KVP₄O₁₂ in C2/m, #12 by r²SCAN+U => electric field gradient Vzz at K -0.99 ×10²¹ V/m², EFG asymmetry parameter η at the K site 0.99, absolute value of eQV_zz/h at the potassium nucleus 1.44 MHz, highest NQR transition frequency for K 0.829 MHz, electric field gradient Vzz at V -8.02 ×10²¹ V/m², EFG asymmetry parameter η at the V site 0.23